{"compound": "Ir2SrSi2 (100)", "space_group": "I4/mmm, No. 139", "system": "film thickness 16.4 Å", "method": "BLYP", "work function [eV]": 3.38}
{"compound": "Rh3MnSc2 (11-20)", "space_group": "P-3m1, No. 164", "system": "film thickness 8.8 Å", "method": "HSE06 hybrid DFT", "work function [eV]": 3.97}
{"compound": "AlInMg (100)", "space_group": "P4/nmm, No. 129", "system": "film thickness 10.8 Å", "method": "r2SCAN meta-GGA", "work function [eV]": 3.92}
{"compound": "InHfSe2 (11-20)", "space_group": "R3m, No. 160", "system": "film thickness 7.2 Å", "method": "r2SCAN meta-GGA", "work function [eV]": 4.18}
{"compound": "Al4RhYGe2 (11-20)", "space_group": "R-3m, No. 166", "system": "film thickness 4.1 Å", "method": "DFT (PBEsol)", "work function [eV]": 4.03}
{"compound": "Ba2SrCa", "space_group": "R3m", "system": "(11-20) surface, 8.3 Å film", "method": "TASK", "work function [eV]": 2.15}
{"compound": "InZrSc2 (100)", "space_group": "I-4m2, No. 119", "system": "film thickness 4.3 Å", "method": "DFT-LDA", "work function [eV]": 2.73}
{"compound": "Pd3Pt4Ru (100)", "space_group": "I4/mmm, No. 139", "system": "film thickness 9.7 Å", "method": "r2SCAN meta-GGA", "work function [eV]": 5.32}
{"compound": "IrLa3 (100)", "space_group": "Pnma, No. 62", "system": "film thickness 11.0 Å", "method": "mBEEF", "work function [eV]": 2.89}
{"compound": "Sr3Cu2Ga7", "space_group": "C2/m", "system": "(100) surface, 9.1 Å film", "method": "BEEF-vdW", "work function [eV]": 3.32}
{"compound": "NbTa2Sc3C6", "system": "film, in (010) orientation,, approximately 14 Å in thickness, {11-20}-oriented in the parent hexagonal frame, zirconium in place of the outermost scandium", "method": "DFT-LDA", "work function [eV]": 3.82}
{"compound": "Ni2Se3 (0001)", "space_group": "R-3c, No. 167", "system": "film thickness 5.2 Å", "method": "DFT-LDA", "work function [eV]": 5.46}
{"compound": "Ru3Cr (11-20)", "space_group": "P-6m2, No. 187", "system": "film thickness 5.3 Å", "method": "r2SCAN meta-GGA", "work function [eV]": 4.49}
{"compound": "Ba3As (11-20)", "space_group": "R-3m, No. 166", "system": "film thickness 6.9 Å", "method": "HSE06 hybrid DFT", "work function [eV]": 2.36}
{"compound": "Ca2Ir2In", "space_group": "P4/mbm", "system": "(100) surface, 13.7 Å film", "method": "HSE12s", "work function [eV]": 2.81}
{"compound": "rock salt ThN (001)", "space_group": "Fm-3m, No. 225", "system": "film thickness 15.4 Å", "method": "HISS", "work function [eV]": 2.32, "experimental value": "ThN (Fm-3m): work function 3.1 eV"}
{"compound": "Ba2AuCu", "space_group": "Fm-3m", "system": "(110) surface, 5.5 Å film", "method": "HSE06 hybrid DFT", "work function [eV]": 2.07}
{"compound": "BaCaLa", "space_group": "P4/nmm", "system": "(100) surface, 9.8 Å film", "method": "DFT-LDA", "work function [eV]": 2.73}
{"compound": "Rh3W (10-10)", "space_group": "P63/mmc, No. 194", "system": "film thickness 4.7 Å", "method": "r2SCAN+SOC", "work function [eV]": 4.98}
{"compound": "Ti4C2PSe", "space_group": "P-6m2", "system": "(11-20) surface, 8.0 Å film", "method": "HSE06 hybrid DFT", "work function [eV]": 4.13}
{"compound": "Al8Cu", "system": "film, in (100) orientation,, film thickness ~8 Å, {110}-oriented with respect to the parent cubic axes", "method": "r2SCAN meta-GGA", "work function [eV]": 3.86}
{"compound": "URuB4", "space_group": "Cmmm", "system": "(010) surface, 9.3 Å film", "method": "HISS", "work function [eV]": 3.81}
{"compound": "Hf2Se (10-10)", "space_group": "P63/mmc, No. 194", "system": "film thickness 11.8 Å", "method": "optB86b-vdW", "work function [eV]": 4.12}
{"compound": "AgLaMgCa (110)", "space_group": "P4mm, No. 99", "system": "film thickness 5.3 Å", "method": "HSE06 hybrid DFT", "work function [eV]": 2.96}